First-principles data

Calculations on the (010) surface of TiIrO4 [P21/c] (4.6 Å film) with PW91 yield a DOS near EF (about ±0.2 eV) of 0.810 states/eV per atom. With DFT-PBE, we obtain for the (010) surface of Fe3Co [Cmmm] (8.1 Å film) a DOS near EF (about ±0.2 eV) of 0.888 states/eV per atom, a spin polarization near the Fermi level of -52.42 % and a largest local magnetic moment (spin contribution) of 2.744 μ_B. Calculations on the (11-20) surface of NbCrAlC [P-6m2] (7.4 Å film) with DFT-r2SCAN yield a DOS near EF (about ±0.2 eV) of 0.534 states/eV per atom, a spin polarization near the Fermi level of 20.10 % and a largest local magnetic moment (spin contribution) of 2.726 μ_B. With PBEsol+D3(BJ), we obtain for an AuCu(11-20) slab [#187] (film thickness 8.6 Å) a DOS near EF (about ±0.2 eV) of 0.339 states/eV per atom. Calculations on a sheet of SbNbS4 [P2/m] (3 layers) with DFT (LDA) yield a DOS near EF (about ±0.2 eV) of 0.176 states/eV per atom. With DFT-PBEsol, we obtain for a slab cut parallel to the (001) plane of NiFe (~9 Å thick ({10-10} of the parent hexagonal lattice), outermost Fe replaced by Cu) a DOS near EF (about ±0.2 eV) of 0.886 states/eV per atom, a spin polarization near the Fermi level of -52.62 % and a largest local magnetic moment (spin contribution) of 2.517 μ_B. Calculations on a TaWO4(0 1 0) slab [#65] (film thickness 14.2 Å) with DFT (LDA) (remark: doubtful) yield a DOS near EF (about ±0.2 eV) of 0.448 states/eV per atom. With DFT (LDA), we obtain for a NaCl-type cadmium telluride(1 1 0) slab (film thickness 12.9 Å) a DOS near EF (about ±0.2 eV) of 0.333 states/eV per atom. Calculations on ordered Si2.5Ge1.5C [#119] with optB88-vdW yield a DOS near EF (about ±0.2 eV) of 0.077 states/eV per atom. Calculations on rock-salt AlAs [Fm-3m] with DFT-PBE yield a DOS near EF (about ±0.2 eV) of 0.385 states/eV per atom and a Fermi-surface average of vF of 7.378 10⁵ m/s. With WC, we obtain for ZrTi2N3 [#164] a DOS near EF (about ±0.2 eV) of 0.372 states/eV per atom. Calculations on a Cu2ZrP2(0001) slab [#164] (film thickness 12.2 Å) with vdW-DF-C09 yield a DOS near EF (about ±0.2 eV) of 0.181 states/eV per atom.